DFT results

Y3Si6N11 (P4bm, tetragonal), uniaxial strain ε = +2% along [001]; HSE06@PBE; calculated band gap 4.38 eV
SnGeBi4Te8, sheet, +3% uniaxial strain in its plane, at right angles to a shortest lattice vector, other dimensions held; HSE06@PBE; calculated band gap 0.84 eV